First-principles data

Calculations on the reaction Al(CH3)3(g) → Al(CH3)2* + CH3* (dissociative adsorption; Al(CH3)2 goes to the P atom and CH3 to the Ga atom) at two bonded surface atoms (bare Ga and bare P) on clean (110) GaP (computational cell spanning 1.25 nm^2) with rev-vdW-DF2//r²SCAN+rVV10 (remark: r2SCAN+rVV10 missed its lab check on barriers) yield an activation barrier (from the adsorbed state) of 0.07 eV, a transition-state energy (relative to the separated reactants) of -1.07 eV, a reverse barrier of 0.28 eV and an overall barrier (largest rise from any state to a later one) of 0.07 eV.

With rev-vdW-DF2//r²SCAN+rVV10, we obtain for the etch step (*Ge)2(*GeH)SiH + HCl(g) → (*Ge)2SiHCl + *GeH2 (HCl breaking the Si-Ge dimer bond) on Si0.5Ge0.5(100)-(2×1) slab with every dimer atom bonded to a single H (four-coordinate silicon site, initial bond distances 1.49 Å to hydrogen and 2.38, 2.39 and 2.44 Å to germanium, 1.22 nm² cell) (remark: r2SCAN+rVV10 missed its lab check on barriers; one random arrangement of the alloy) an activation barrier (from the adsorbed state) of 1.20 eV, a transition-state energy (relative to the separated reactants) of 1.07 eV, a reverse barrier of 1.85 eV and an overall barrier (largest rise from any state to a later one) of 1.20 eV.

With r²SCAN+rVV10, we obtain for the reaction H* + H* → H2(g) (recombinative desorption) at neighbouring atoms of two dimers in one row (Si-H and Si-H) on hydrogen-passivated silicon (001) surface with 2×1 periodicity (2.36 nm² simulation cell) (remark: this method missed its lab check on barriers) an activation barrier of 2.33 eV, a reverse barrier (from the adsorbed products) of 0.07 eV and an overall barrier (largest rise from any state to a later one, desorption included) of 2.33 eV.

With rev-vdW-DF2//r²SCAN+rVV10, we obtain for the reaction InMe3 → InMe2* + Me* (InMe3 = trimethylindium) on amorphous HfO2 with 6.7 OH per nm² (1.19 nm² cell) (remark: r2SCAN+rVV10 missed its lab check on barriers; one patch of a glass that a learned potential made; the saddle may be that of another motion) an activation barrier (from the adsorbed state) of 0.40 eV and a transition-state energy (relative to the separated reactants) of -0.55 eV.

Calculations on the reaction Ru(dmbd)(CO)3 → C9H9O3Ru* + H* (by C-H scission; Ru(dmbd)(CO)3 = tricarbonyl(2,3-dimethylbutadiene)ruthenium) on OH-terminated a-WO3 (4.1 OH/nm²) as a model for tungsten native oxide (1.46 nm² periodic slab model) with HSE06-D3(BJ)//r²SCAN+rVV10 (remark: r2SCAN+rVV10 missed its lab check on barriers; one patch of a glass that a learned potential made) yield an activation barrier (from the adsorbed state) of 1.82 eV and a transition-state energy (relative to the separated reactants) of 1.12 eV.

With rev-vdW-DF2//r²SCAN+rVV10, we obtain for the etch step (*N)Si(OH)3 + HF(g) → *NH + SiF(OH)3(g) (HF breaking the last Si-N back bond; once the site has reacted with 2 H2O) on β-Si3N4(0001) with 6.0 NH2 and 6.0 NH per nm² (1.50 nm² cell) (remark: r2SCAN+rVV10 missed its lab check on barriers; a higher saddle may lie on the way; a lower path may exist) an activation barrier (from the adsorbed state) of 1.33 eV, a transition-state energy (relative to the separated reactants) of 0.41 eV and a reverse barrier (from the adsorbed products) of 2.10 eV.

With rev-vdW-DF2//r²SCAN+rVV10, we obtain for the reaction O-Hf(NEt2)3* + H2S → O-Hf(NEt2)2(SH)* + HNEt2 (co-reactant's ligand exchange; following O-H* + Hf(NEt2)4 → O-Hf(NEt2)3* + HNEt2; the grafted Hf is bonded to one O and one OH of the surface) on hydroxylated (101) surface of α-cristobalite SiO2, 4.9 OH nm⁻², all single silanols (1.63 nm² simulation cell) (remark: r2SCAN+rVV10 missed its lab check on barriers; a higher saddle may lie on the way; a lower path may exist) an activation barrier (from the adsorbed state) of 0.86 eV, a transition-state energy (relative to the separated reactants) of 0.43 eV and a reverse barrier (from the adsorbed products) of 1.01 eV.

Calculations on the etch step *Ga + *OH + HBr(g) → *Ga-Br + H2O(g) (HBr turning OH into H2O) on GaAs(110), with one OH on each top Ga and one H on each top As (in-plane supercell area: 1.35 nm2) with r²SCAN+rVV10 (remark: not checked against measurements; a higher saddle may lie on the way; the saddle covers only a later part of the step; the surface is metastable, as it has a lower form) yield an activation barrier (from the start of the path) of 0.07 eV, a transition-state energy (relative to the separated reactants) of -0.98 eV and an overall barrier (largest rise from any state to a later one, desorption included) of 0.52 eV.

With optB88-vdW//r²SCAN+rVV10, we obtain for the reaction MoO2Cl2 → MoO2Cl* + Cl* on TiC (100), bare (1.21 nm² periodic slab model) (remark: r2SCAN+rVV10 missed its lab check on barriers; the saddle may be that of another motion) an activation barrier (from the adsorbed state) of 1.05 eV and a transition-state energy (relative to the separated reactants) of -2.34 eV.

With HSE06-D3(BJ)//r²SCAN+rVV10, we obtain for the reaction SiH3(g) + H* → SiH4(g) (abstraction by a radical) at a surface Si atom at a step's edge on hydrogen-terminated 4H-SiC (000-1) with bilayer-height steps (2.62 nm² simulation cell) (remark: r2SCAN+rVV10 missed its lab check on barriers; a barrierless path may exist) an activation barrier (from the adsorbed state) of 0.18 eV, a transition-state energy (relative to the separated reactants) of -0.17 eV, a reverse barrier (from the adsorbed products) of 0.19 eV and an overall barrier (largest rise from any state to a later one, desorption included) of 0.30 eV.

Calculations on the reaction MoF6 → MoF5* + F* (dissociative adsorption) on clean cobalt (0001) surface (0.84 nm² simulation cell) with RPBE//r²SCAN+rVV10 (remark: r2SCAN+rVV10 missed its lab check on barriers; a higher saddle may lie on the way; the saddle covers only a later part of the step) yield an activation barrier (from the start of the path) of -0.11 eV, a transition-state energy (relative to the separated reactants) of 0.56 eV, a reverse barrier of 0.25 eV and an overall barrier (largest rise from any state to a later one) of 0.96 eV.

With HSE06-D3(BJ)//r²SCAN+rVV10, we obtain for the reaction H* + H* → H2(g) (recombinative desorption) at the two atoms of one dimer (Si-H and Ge-H) on H-covered Si0.75Ge0.25(001)-2×1, strained to the lattice of Si (−1.0%) (2.36 nm² cell) (remark: r2SCAN+rVV10 missed its lab check on barriers; a higher saddle may lie on the way; one random arrangement of the alloy; other bonds change too; the surface rearranged as it relaxed) an activation barrier of 2.27 eV and a reverse barrier (from the adsorbed products) of 0.57 eV.

Calculations on the reaction Hf(NMe2)4 → Hf(NMe2)3* + NMe2* (dissociative adsorption) on clean platinum (111) surface (1.07 nm² simulation cell) with rev-vdW-DF2//r²SCAN+rVV10 (remark: r2SCAN+rVV10 missed its lab check on barriers; a higher saddle may lie on the way; crowded by its periodic images; its electronic state is in doubt; the saddle covers only a later part of the step) yield an activation barrier (from the adsorbed state) of 0.93 eV, a transition-state energy (relative to the separated reactants) of -2.56 eV and a reverse barrier of 0.06 eV.

With r²SCAN+rVV10, we obtain for the reaction RuO4 → RuO3* + O* on bare tetragonal W2N(001), of the β-Mo2N type (1.46 nm² periodic slab model) (remark: this method missed its lab check on barriers; a higher saddle may lie on the way; other bonds change too; the saddle may be that of another motion; the slab has a lower form) an activation barrier (from the adsorbed state) of 1.06 eV and a transition-state energy (relative to the separated reactants) of -10.40 eV.

With rev-vdW-DF2//r²SCAN+rVV10, we obtain for the reaction O-H* + AlBr3 → O-AlBr2* + HBr (first ligand exchange) on hydroxylated alpha-Al2O3 (0001) surface with 15.3 bridging OH groups per square nanometre (1.37 nm² simulation cell) (remark: r2SCAN+rVV10 missed its lab check on barriers) an activation barrier (from the adsorbed state) of 1.09 eV, a transition-state energy (relative to the separated reactants) of -1.60 eV, a reverse barrier (from the adsorbed products) of 0.39 eV and an overall barrier (largest rise from any state to a later one, desorption included) of 1.25 eV.

Calculations on the reaction SiH3(g) + Cl* → SiH3Cl(g) (abstraction by a radical) at a surface Ge atom on chlorine-covered germanium (111) surface (1.25 nm² simulation cell) with HSE06-D3(BJ)//r²SCAN+rVV10 (remark: r2SCAN+rVV10 missed its lab check on barriers) yield an activation barrier (from the adsorbed state) of 0.14 eV and a transition-state energy (relative to the separated reactants) of -0.05 eV.

Calculations on the reaction Ru(tmm)(CO)3 → Ru(CO)3* + tmm* (Ru(tmm)(CO)3 = tricarbonyl(trimethylenemethane)ruthenium) on clean (110) surface of tungsten (1.13 nm² periodic slab model) with optB88-vdW//r²SCAN+rVV10 (remark: r2SCAN+rVV10 missed its lab check on barriers; a higher saddle may lie on the way; the adsorbed molecule has a nearly broken bond) yield an activation barrier (from the adsorbed state) of 0.91 eV.

Calculations on the reaction O-H* + HfCp2Me2 → O-Hf(C5H5)Me2* + CpH (HfCp2Me2 = bis(cyclopentadienyl)dimethylhafnium) on amorphous TiO2 with 4.1 OH per nm² (1.46 nm² cell) with rev-vdW-DF2//r²SCAN+rVV10 (remark: r2SCAN+rVV10 missed its lab check on barriers; one patch of a glass that a learned potential made) yield an activation barrier (from the adsorbed state) of 1.10 eV and a transition-state energy (relative to the separated reactants) of 0.19 eV.

Calculations on the reaction C2H3O2* + H2O → AcOH + OH* at a full inhibitor layer of acetic acid (bound by AcOH → C2H3O2* + ½ H2; 6.7 per nm²) on clean (111) surface of copper (1.48 nm² periodic slab model) with rev-vdW-DF2//r²SCAN+rVV10 (remark: r2SCAN+rVV10 missed its lab check on layers' densities and losses; includes a rearrangement of the surface; other bonds change too) yield an activation barrier (from the adsorbed state) of 0.42 eV.

With optB88-vdW//r²SCAN+rVV10, we obtain for the reaction MoO2Cl2 → MoO2Cl* + Cl* at a full inhibitor layer of acetic acid (bound by AcOH + OH* → C2H3O2* + H2O; 5.7 per nm²) on wurtzite CoO(0001) with 5.7 bridging OH per nm² (a model of native cobalt oxide) (1.40 nm² periodic slab model) (remark: not checked against measurements; from a constrained structure, not a true saddle; its electronic state is in doubt; this method nearly closes the oxide's gap) an activation barrier (from the adsorbed state) of 1.41 eV.

Calculations on the reaction Si-O + NH3 → Si-NH2 + H-O of one molecule with one Si-O bond in amorphous organosilicate dielectric (SiCOH) containing one -CH3 group per silicon atom (simulated as Si22C22O33H66) (site selected for a low-energy activated complex, Si–O distance 1.63 Å, first shell of 3 O and 1 C for the attacked Si and 2 Si for the leaving O, Si–O–Si = 140°) with r²SCAN on r²SCAN+rVV10 geometries (remark: barely checked against measurements; the glass is a bond-switching model; other bonds change too; probably about 0.2 eV too low, to judge by coupled cluster on molecules) yield an activation barrier (from the molecule's lowest state beside the bond) of 0.92 eV.

Calculations on the etch step CCl4(g) → CCl (on 1 Ir) + Cl (on 1 Ir) + 2 Cl (each on 3 Ir) (CCl4 breaking its C-Cl bond) on bare iridium (111) facet (in-plane supercell area: 1.02 nm2) with RPBE//r²SCAN+rVV10 (remark: not checked against measurements; a structure isn't fully relaxed) yield an activation barrier (from the adsorbed state) of 0.14 eV, a transition-state energy (relative to the separated reactants) of 1.06 eV, a reverse barrier of 2.74 eV and an overall barrier (largest rise from any state to a later one) of 1.06 eV.

Calculations on the reaction In-O + H2O → In-OH + H-O of one molecule with one In-O bond in amorphous In2O3 (at one 2.23 Å bond picked as typical, with the attacked In bonded to 6 O, and the leaving O to 4 In at angles of 101°, 103° and 114° to the bond) with r²SCAN+rVV10 (remark: barely checked against measurements; a learned potential made the glass; other bonds change too; probably about 0.2 eV too low, to judge by coupled cluster on molecules; the search is unsure in glasses with a metal; includes the molecule's move from another atom, where it may react more easily) yield an activation barrier (from the molecule's lowest state beside the bond) of 1.33 eV.

Calculations on the reaction Ru(EtCp)2 → C14H17Ru* + H* (dissociative adsorption) on Ru(0001) with an ordered (2×2) adlayer of hcp-site O at θ = 1/4 (1.01 nm² simulation cell) with RPBE//r²SCAN+rVV10 (remark: r2SCAN+rVV10 missed its lab check on barriers) yield an activation barrier (from the adsorbed state) of 1.11 eV, a transition-state energy (relative to the separated reactants) of 1.63 eV, a reverse barrier of 0.11 eV and an overall barrier (largest rise from any state to a later one) of 1.63 eV.

Calculations on the etch step *Ga + *OH + HF(g) → *Ga-F + H2O(g) (HF turning OH into H2O, with its F going to Ga) on OH-terminated a-InGaZnO4, 6.9 OH/nm² (in-plane supercell area: 1.16 nm2) with HSE06-D3(BJ)//r²SCAN+rVV10 (remark: not checked against measurements; one patch of a glass that a learned potential made; the barrier may be largely the molecule's release from another site; the surface is metastable, as it has a lower form) yield an activation barrier (from the adsorbed state) of 0.27 eV, a transition-state energy (relative to the separated reactants) of -0.49 eV, a reverse barrier (from the adsorbed products) of 0.47 eV and an overall barrier (largest rise from any state to a later one, desorption included) of 0.63 eV.

With RPBE//r²SCAN+rVV10, we obtain for the reaction Cl* + H* → HCl(g) (recombinative desorption) at neighbouring atoms of two dimers in one row (Si-Cl and Si-H) on otherwise clean Si(001)-2×1, with one Sn atom as the first atom's partner in its dimer (2.36 nm² cell) (remark: r2SCAN+rVV10 missed its lab check on barriers; no saddle was found) an activation barrier of 2.12 eV.

With optB88-vdW//r²SCAN+rVV10, we obtain for the reaction CHO2* → H* + CO2 at a full inhibitor layer of HCOOH (bound by HCOOH → CHO2* + ½ H2; 5.6 per nm²) on TiN (100), bare (1.78 nm² periodic slab model) (remark: r2SCAN+rVV10 missed its lab check on layers' densities and losses; a higher saddle may lie on the way) an activation barrier of 2.08 eV.

Calculations on the reaction RuCp2 → Ru(C5H5)* + C5H5* (dissociative adsorption) on clean aluminum (111) surface (1.10 nm² simulation cell) with rev-vdW-DF2//r²SCAN+rVV10 (remark: r2SCAN+rVV10 missed its lab check on barriers; a higher saddle may lie on the way) yield an activation barrier (from the adsorbed state) of 1.08 eV, a transition-state energy (relative to the separated reactants) of 0.55 eV, a reverse barrier of 2.13 eV and an overall barrier (largest rise from any state to a later one) of 1.08 eV.

Calculations on the reaction NH2* + H* → NH3(g) (recombinative desorption) at two neighbouring top atoms (Sc-NH2 and Ga-H) on H-passivated GaN(0001), except at the reaction site (75% H coverage of the top-layer atoms, lateral cell area 1.05 nm²) with HSE06-D3(BJ)//r²SCAN+rVV10 (remark: r2SCAN+rVV10 missed its lab check on barriers; the surface rearranged as it relaxed) yield an activation barrier of 2.27 eV, a reverse barrier (from the adsorbed products) of 0.67 eV and an overall barrier (largest rise from any state to a later one, desorption included) of 3.20 eV.

With rev-vdW-DF2//r²SCAN+rVV10, we obtain for the reaction AlHMe2 → AlMe2* + H* (dissociative adsorption) on clean rhodium (111) surface (0.99 nm² simulation cell) (remark: r2SCAN+rVV10 missed its lab check on barriers; a higher saddle may lie on the way; its electronic state is in doubt; r2SCAN+rVV10's magnetism here may be an artefact; the saddle covers only a later part of the step) an activation barrier (from the start of the path) of 0.03 eV and a transition-state energy (relative to the separated reactants) of -2.98 eV.

Calculations on the reaction MoOCl4 → MoOCl4* (between the inhibitors) at a full inhibitor layer of butanethiol (bound by BuSH → C4H9S* + ½ H2; 5.9 per nm²) on bare Mo(110) (1.54 nm² cell) with rev-vdW-DF2//r²SCAN+rVV10 (remark: not checked against measurements; the adsorbed precursor is ionized, so this holds only at about one per cell; the inhibitors move aside, over an unknown barrier; the top may be a constrained point on the way into the layer) yield an activation barrier (from the adsorbed state) of 2.36 eV.

With r²SCAN+rVV10, we obtain for the reaction GeH3* → GeH2* + H* (decomposition of an adsorbed fragment; the group's H moves to a surface Si atom that is three or more bonds from its site, and its Ge atom bonds to a surface P atom that is two bonds from its site) at the two atoms of one dimer (Si-GeH3 and Si-H) on otherwise clean Si(001)-2×1, with one P atom in the nearest like top site that isn't bonded to the site (2.36 nm² cell) (remark: this method missed its lab check on barriers; a bare dimer is flat rather than buckled in some state; a spin crossing wasn't calculated; a structure isn't fully relaxed) an activation barrier of 0.62 eV and a reverse barrier of 0.83 eV.